crystal & space group & case & functional & remark & result \\
\hline
non-crystalline Ga-Zn oxide of metal composition Ga:Zn = 5:1 & - & O atom (bonded to 3 Ga at 1.83 to 1.95 Å) (the 2nd highest in coupling of 3 such), quenched, defect-free, sample ID 4 & LAK on r2SCAN geometries & such values missed their lab check; a learned potential made the glass & ¹⁷O NMR quadrupolar coupling parameter C_Q 4.96 MHz \\
2H-WS2 (P63/mmc) with a substitutional Te_S density of 3.7×10²⁰ cm⁻³ (1% of the S sublattice) & - & bulk layered material, ordered neutral dopants, lattice constants fixed at pristine r2SCAN+rVV10 values, SOC neglected & TASK on r2SCAN+rVV10 geometries & not checked against measurements & folding-corrected conduction band slope dE/dk relative to the undoped band's, at the energy one electron per dopant would fill up to 1.02; Bloch character of the unfolded conduction band at the filling level for one electron per dopant atom 98 %; projection of the conduction band onto Te atoms at the Fermi energy for one electron per dopant atom 0.8 %; site-projected conduction-band weight (replaced atom, before doping, at the level reached with one electron per dopant) 0.3 % \\
Hf_Zr defect 4.3 Å beneath the Si-terminated (021) surface of ZrSi2 & - & axis convention c < a < b & rev-vdW-DF2 & - & height h of Hf above the top atoms of the bare surface -4.34 angstrom; off-site relaxation distance of hafnium 0.01 angstrom; d_min(Hf–Si) 2.70 angstrom; q_Bader(Hf) 1.29 e; maximum displacement of the host atoms 0.02 angstrom \\
non-crystalline In-Zn oxide of metal composition In:Zn = 1:1 & - & O atom (neighbours Zn at 1.98 Å (which has 4 O), Zn at 2.00 Å (4 O), In at 2.10 Å (4 O), In at 2.39 Å (6 O)), quenched, defect-free, sample ID 6 & r2SCAN meta-GGA & not checked against measurements; a learned potential made the glass & initial-state contribution to the O 1s binding energy shift from the average over O atoms in the defect-free film 0.47 eV \\
hydroxylated rutile SnO2(110) with 4.7 terminal OH and 4.7 μ-OH per nm² & - & reaction O-H* + ZnEt2 → O-ZnEt* + C2H6 (first ligand exchange), lateral cell area of 1.29 nm² & rev-vdW-DF2//r2SCAN+rVV10 & not checked against measurements; charge probably enters the slab's conduction band, so it's sensitive to the k-mesh and method; sensitive to the slab's thickness; the path was followed in a higher electronic state; the surface has already gained unpaired spins & E_ads before reaction (negative = bound) -1.03 eV \\
α-As2Te3 & C2/m & Sc on As's site, on the 4i site with 6 Te neighbours at a mean 2.87 Å & HSE06 hybrid DFT & this charge state isn't settled & r_min(Sc–Te), charge state q = 0 2.86 angstrom; Sc dopant offset from the lattice site at q = 0 0.12 angstrom \\
HCOOH(a) → HCO(a) + OH(a) on Mo(110) precovered with 2.7 × 10¹⁴ CH2CHCH2/cm² & - & lateral cell area: 1.12 nm² & harmonic transition-state theory on RPBE//rev-vdW-DF2 & any barrier to entering the layer is left out & log₁₀ of the reaction probability per gas-surface collision at 300 °C, without blocking by the layer -4.7 \\
wurtzite Zn0.67Mg0.33O with Sc on 4.17% of the cation sites and compensating vacancies on 2.08% of the cation sites & - & stress-free, one quasi-random Zn29Mg16Sc2O48 cell, uniform polarization reversal through the layered hexagonal structure & DFT (PBEsol) & the same calculation in r2SCAN+rVV10 missed its lab check; real films switch at far lower fields & forward-switching intrinsic Ec, from the steepest gradient of the energy–polarization path 8.2 MV/cm; intrinsic coercive field for backward switching, from the steepest slope of the energy path 6.6 MV/cm \\
ideal, defect-free CsCl-type NiAl lattice & - & strained along the (112) normal at 0 K, transverse cell clamped, shear-free, in the smallest cell so no slip can occur & r2SCAN meta-GGA & not checked against measurements & peak normal stress σ_max in an ab initio tensile test 29.7 GPa \\
alpha-cristobalite SiO2 (101) surface carrying 4.9 × 10¹⁴ single silanols/cm² & - & band of the O-H stretch of weakly hydrogen-bonded OH bonded to Si (4 modes per cell) at the reacting site after the step O-H* + MoOCl4 → O-MoOCl3* + HCl, A_cell = 1.6 nm² & rev-vdW-DF2 & such values missed their lab check in r2SCAN+rVV10; the product may have lower forms & intensity-weighted ⟨ν̃_harm⟩ 3615 1/cm \\
theta-alumina & - & vacancy–vacancy defect pair (V_O–V_O), charge +1, spin 1/2, on the O site with 3 Al at a mean 1.83 Å and the O site with 3 Al at a mean 1.79 Å, about C1 symmetry, nucleus: O with 4 Al at 1.84 to 1.99 Å, 4.19 Å from the atom with the most spin & HSE06 hybrid DFT & this charge is never the stable one & p-orbital spin population in the atom's PAW sphere 0.016 electrons \\
amorphous oxide with a metal composition of In:Ga:Zn = 3:1:2 & - & Ga atom (bonded to 4 O; 2.34 Å from the defect) at interstitial H (charge -1; as a hydroxyl; nearest metals Ga at 2.3 Å, Zn at 2.5 Å, In at 2.6 Å, In at 2.8 Å and Zn at 2.8 Å) & LAK on r2SCAN geometries & such values missed their lab check; a learned potential made the glass; it may ionize in a larger cell; metals trap two of the electrons, and in HSE06 such forms are almost never as stable as charge +1 & ⁷¹Ga QCC (C_Q) 35.3 MHz \\
amorphous oxide with a metal composition of In:Ga:Zn = 5:1:6 & - & O atom (bonded to 3 In and 1 Zn; 3.22 Å from the defect) at interstitial H (charge +1; as a hydroxyl; nearest metals Zn at 2.4 Å, In at 2.5 Å, In at 2.6 Å, In at 2.7 Å and In at 3.0 Å) & r2SCAN meta-GGA & such values missed their lab check; a learned potential made the glass; the structure isn't a minimum in HSE06; the sign means little, as η is near 1 & ¹⁷O NMR quadrupolar coupling parameter C_Q -2.05 MHz; quadrupolar asymmetry 0.99 \\
InGaZnO4 with an amorphous structure & - & O atom (bonded to 2 Ga and 1 Zn; 3.98 Å from the defect) at an O vacancy holding one H (charge -1; as H on metal; the missing O was bonded to 2 In and 2 Zn; nearest metals Zn at 1.8 Å, Zn at 2.0 Å, In at 2.1 Å, In at 2.6 Å and Zn at 3.8 Å) & LAK on r2SCAN geometries & such values missed their lab check; a learned potential made the glass; it may ionize in a larger cell; metals trap two of the electrons, and in HSE06 such forms are almost never as stable as charge +1 & ¹⁷O NMR quadrupolar coupling parameter C_Q 5.00 MHz \\
F-terminated m-HfO2(-111) (18.3 F nm⁻²) & - & surface Hf atom (bonded to 4 F and 4 O; 2.3 Å below the adsorbate-free surface's top heavy atom; one of 4 alike) beside intact adsorbed NMe3, adsorbed at an areal density of 0.76/nm² & HSE06 ΔSCF on r2SCAN+rVV10 geometries & its lab check passed, but had no case like this; the surface is metastable, as it has a lower form; a bond of the surface opens; less sure for a transition metal in a compound & Hf 4f7/2 BE shift from the substrate signal 1.01 eV \\
gas-phase reaction of RhH(CO)3 with H2S giving the oxidative-addition product RhH2(SH)(CO)3 & - & - & PW6B95-D3(BJ)//ωB97X-D3(BJ) & the same calculation in ωB97M-V missed its lab check on activation energies & H(TS) − H(separated reactants) at 298 K on the singlet (S = 0) surface 42.7 kJ mol⁻¹ \\
gaseous AsO2I & - & name: iododioxoarsenic & binary-encounter-Bethe (BEB) theory on G0W0 levels//ωB97X-D3(BJ) & not checked against measurements & electron energy at the ionization cross section maximum 74 eV \\
wurtzite AlN & P63mc & Ti on Al's site next to Y on Al's site, charge 0, spin 1/2, about Cs symmetry, nucleus: N with 3 Al at 1.90 to 1.92 Å, 1 Ti at 2.05 Å and 1 Y at 2.90 Å, 2.05 Å from the atom with the most spin & HSE06 hybrid DFT & - & ¹⁴N principal hyperfine coupling constant (smallest in magnitude) 0.46 MHz; intermediate-magnitude principal value of the ¹⁴N hyperfine tensor -3.99 MHz; principal ¹⁴N hyperfine coupling constant of largest magnitude -4.31 MHz; core spin-polarisation contribution to the ¹⁴N Fermi contact term -0.63 MHz \\
interstitial oxygen near the Si4O5N2/Si(001) heterointerface & - & a-Si4O5N2, 2.7 Å from interface 1, bonding 1 N + 1 Si (charge 0) / 2 Si (charge -2) & HSE06 hybrid DFT & one site in one model & net spin moment of the cell at charge 0 0.00 Bohr magnetons; length of the shortest bond formed by the O atom, with N, charge state 0 1.429 angstrom; net atomic charge on the O atom from IAO population analysis, charge state 0 -0.58 e \\
non-crystalline Ga-Zn oxide of metal composition Ga:Zn = 2:1 & - & O atom (bonded to 2 Ga and 2 Zn; 2.12 Å from the defect) at interstitial H (charge +1; as a hydroxyl; nearest metals Zn at 2.4 Å, Ga at 2.4 Å, Ga at 2.5 Å, Zn at 2.6 Å and Ga at 2.7 Å) & r2SCAN meta-GGA & such values missed their lab check; a learned potential made the glass & ¹⁷O NMR quadrupolar coupling parameter C_Q -3.32 MHz; quadrupolar asymmetry 0.69 \\
a shorted capacitor of wurtzite Al0.67Sc0.33N (0001) between Ru(0001) electrodes & - & 8 cation planes thick, ordered alloy with zigzag chains of the rarer cation, hcp Ru strained to fit the film, abrupt single-domain model, with 2/3 N added for each outermost cation at its top interface, polarized away from the top interface, planes counted from the interface that the polarization points away from & r2SCAN+rVV10 & not checked against measurements & average cation charge from Bader analysis in cation layer 1 2.23 e; average cation charge from Bader analysis in cation layer 2 2.23 e; average cation charge from Bader analysis in cation layer 3 2.23 e; average cation charge from Bader analysis in cation layer 4 2.23 e; average cation charge from Bader analysis in cation layer 5 2.23 e; average cation charge from Bader analysis in cation layer 6 2.23 e \\
unsupported (001) nanosheet comprising 6 cationic layers of t-Hf0.5Zr0.5O2 (P42/nmc) & - & orientation referred to a 3.6 Å × 3.6 Å × 5.2 Å cell, cation planes alternately Hf and Zr, 1 surface O per 26 Å² on each face replaced with 2 F apiece & r2SCAN+rVV10 & not checked against measurements; the film left that phase as it relaxed, and what it became depends on the search; the bare film is only metastable & total-energy change per oxygen atom of the bare film replaced by 2 F, with uptake of HF and release of H2O (exothermic if negative) -2.931 eV \\
rhombohedral perovskite lanthanum aluminate & - & vacancy–N defect pair (V_Al–N_O), ground-state configuration in each charge state & HSE06 hybrid DFT & rough, as the host's stress is far from linear; not checked against measurements & minimum principal component of the elastic dipole tensor, charge state +2, Fermi level at the valence band maximum (positive for expansion) 5.1 eV; intermediate principal value of the elastic dipole tensor (positive = expansive) for charge state +2, Fermi level at the VBM 9.5 eV; elastic dipole tensor, max. principal value (q = +2, EF at VBM, > 0 for expansion) 14.9 eV \\
In2O3 with an amorphous structure & - & O atom (neighbours In at 2.16 Å (which has 5 O), In at 2.19 Å (5 O), In at 2.24 Å (5 O); 2.52 Å from the defect) at an O vacancy with one H 3.3 Å away (charge -1; as H on metal; the missing O was bonded to 3 In; the metals nearest to the vacant site are In at 1.4 Å, In at 1.9 Å, In at 2.3 Å, In at 3.1 Å and In at 3.8 Å) & r2SCAN meta-GGA & not checked against measurements; a learned potential made the glass; metals trap two of the electrons, and in HSE06 such forms are almost never as stable as charge +1; without the cell's charged background, about 0.2 eV higher per unit of positive charge; with the core hole its sign may differ & initial-state contribution to the O 1s binding energy shift from the average over O atoms in the defect-free film -0.85 eV; O 1s BE shift (initial state only, same atom, defective minus pristine) -0.74 eV \\
Cl substituting for Si at the coincidence interface of C54 TiSi2(001) with N-terminated TiN(111) & - & area per solute 1.38 nm², commensurate at 7:19 surface cells, twist angle of 4.2°, in-plane strains of -3.1% and -3.6% in TiN, lattice axes labelled a < b < c & RPBE & the same calculation in r2SCAN missed its lab check; an idealized interface, with no sites tried inside the TiN; may depend strongly on the coverage; the host has moments that may be an artifact; the conductor would break within itself first; the fracture surfaces are metastable & Rice-Wang change in cleavage work per impurity atom (negative when embrittling), impurity left on the TiSi2 side of the cleaved interface -2.45 eV \\
non-crystalline In-Ga oxide of metal composition In:Ga = 2:1 & - & O atom (bonded to 3 In and 1 Ga; 3.07 Å from the defect) at an O vacancy holding one H (charge -1; as H on metal; the missing O was bonded to 2 In and 1 Ga; nearest metals In at 1.6 Å, Ga at 1.8 Å, In at 2.2 Å, In at 3.5 Å and In at 3.5 Å) & LAK on r2SCAN geometries & such values missed their lab check; a learned potential made the glass; it may ionize in a larger cell; metals trap two of the electrons, and in HSE06 such forms are almost never as stable as charge +1 & ¹⁷O NMR quadrupolar coupling parameter C_Q 1.98 MHz \\
Si(100)-(2×1), with one Cl on each dimer atom & - & I atom (bonded to Si of the surface) of reacted TiI4 (split into ClI3Ti (with Cl from the slab, with no bond to the surface) and I (on Si)), coverage 0.85 per nm² & r2SCAN+rVV10 & other products may be lower & adsorbate–surface I–Si bond length 2.45 angstrom; vertical offset Δz from the highest non-H atom of the pre-adsorption surface 0.4 angstrom \\
β-Si3N4(0001) (NH2: 6.0 nm⁻², NH: 6.0 nm⁻²) & - & band of the symmetric N-H stretch of weakly hydrogen-bonded NH2 bonded to Hf and Si (the lower in wavenumber of 2 such; one mode per cell) at the reacting site before the step N-HfCl(NH2)2* + NH3 → N-Hf(NH2)3* + HCl (earlier: HfCl4 binds at N-H and loses Cl as HCl, then NH3 replaces the grafted group's Cl with NH2, releasing HCl (twice)), A_cell = 1.5 nm² & r2SCAN+rVV10 & - & bond length averaged over the stretching bonds 1.020 angstrom; Cartesian harmonic force constant k coupling the two atoms along their bond 38.5 eV/Å²; HB length (H...Cl) 2.34 angstrom \\
4H-silicon carbide & P6_3mc & vacancy–F defect pair (V_C–F_C), h and k C sites, moment 1 μB for q = +2 and 0 μB for q = +1, metastable structure for q = +2 & DD-r2SCAN & it has rearranged away from the named sites; such values missed their lab check & photoluminescence linewidth at 0 K for recombination of a conduction-band electron with the defect in charge state +2 0.36 eV \\
a bilayer of MoSiGeN4 (N-Ge-N-Mo-N-Si-N from the bottom) on MoSi2N4 in AbBcBbA CaAbAaC stacking & - & sites lettered from the bottom, anions in capitals, strained to a common lattice & r2SCAN+rVV10 & not checked against measurements & total energy relative to AbBcBbA BcCaCcB stacking 4.10 meV per unit cell; interlayer spacing d (between the facing atomic planes) 2.939 angstrom; potential step (top vacuum minus bottom vacuum) 485.9 mV; interlayer shear mode of rigid layers 17.5 1/cm; interlayer breathing frequency ωLB in the rigid-layer model 32.8 1/cm; interlayer electron transfer (bottom to top) 1.83 ×10¹² cm⁻² \\
reaction SiH3Cl* → SiH3* + Cl* on Si-terminated CoSi2(111) precovered with 2.7 Me-amd per nm² & - & 1.49 nm² cell, Me-amd: N,N'-dimethylacetamidinate & harmonic transition-state theory on optB88-vdW//rev-vdW-DF2 & the same calculation in rev-vdW-DF2 missed its lab check on clean surfaces' barriers; the layer has a lower arrangement that the search missed; any barrier to entering the layer is left out; the saddle is mainly another motion than the bond's breaking & log₁₀ of the reaction probability per gas-surface collision at 300 °C, without blocking by the layer -5.5 \\
hexagonal La2O3 & P-3m1 & interstitial O, net spin 0 μB at charge 0 and 1 μB at charge -1, in a metastable form at charge -1 & r2SCAN meta-GGA & one charge is never the lowest (negative U); depends on the cell's size; from an extrapolated curve; such barriers missed their lab check, and real ones can be far lower & classical electron capture barrier at charge 0 from the configuration coordinate diagram 0.18 eV; Marcus activation energy for electron capture by the defect in charge state 0 0.18 eV \\